## ReAgBa<sub>2</sub>O<sub>6</sub> (R-3, no. 148)
DD-r²SCANH with spin-orbit coupling results
theoretical energy gap: 2.90 eV

## SrBe4O5 (C2)
DD-RSH-CAM with spin-orbit coupling results
theoretical energy gap: 8.08 eV

## TaInMg<sub>2</sub>O<sub>6</sub> (R3, no. 146)
r2SCAN results
density ρ: 6.53 g/cm^3
energy relative to competing phases: 21 meV per atom
atomization energy per atom: 5.85 eV per atom

## CoRb<sub>2</sub>Se<sub>2</sub>F (P-3m1, no. 164)
r²SCAN+rVV10 results
density ρ: 5.18 g/cm^3
energy relative to competing phases: 63 meV per atom
atomization energy per atom: 3.57 eV per atom